NaTlIn2Br8 in R32
functional: r2SCAN+rVV10
average Bader volume per Na atom: 10.5 Å3
average Bader volume per Tl atom: 36.3 Å3
average Bader volume per In atom: 18.8 Å3
average Bader volume per Br atom: 39.2 Å3

Ti2Ni2Sn in P42/mnm
functional: DFT (r2SCAN)
Ni–Ni nearest-neighbor distance: 2.45 Å
nearest-neighbour bond length d(Ti–Ni): 2.51 Å
nearest-neighbour bond length d(Ni–Sn): 2.68 Å

CuAuZn2 in I4/mmm
functional: DFT (r2SCAN)
V_zz at the Cu nucleus: 2.69 ×10²¹ V/m²
Cu quadrupolar asymmetry parameter η_Q: 0.00
magnitude of the Cu quadrupole coupling constant: 14.3 MHz
frequency of the uppermost Cu NQR line: 7.16 MHz
V_zz at the Zn nucleus: -0.69 ×10²¹ V/m²
Zn quadrupolar asymmetry parameter η_Q: 0.00

Ag2PbF4 in I41/amd
functional: DFT (r2SCAN)
electron band mass: 1.50 m0

V6AlSb in Pm-3
functional: DFT (r2SCAN)
Sb 5p electron count per atom (filled states): 3.7
E_F-referenced center of mass of the occupied Sb 5p partial DOS: -4.37 eV

CoRh2TiO6 in R3
functional: r2SCAN+U
cell volume per atom: 10.4 Å³ per atom

Bi34Ir3Br37 in P1
functional: r2SCAN+rVV10
ΔH_f: -0.52 eV/atom

GdNi3Al9 in R32
functional: DFT (r2SCAN)
plasma energy ħω_p: 3.23 eV
RMS Fermi velocity: 6.12 ×10⁵ m/s
ρ_0λ product: 29.7 ×10⁻¹⁶ Ω m²
lowest plasma frequency ω_p: 2.98 eV
maximum plasma frequency: 3.35 eV
ρ_0λ along the best axis: 27.8 ×10⁻¹⁶ Ω m²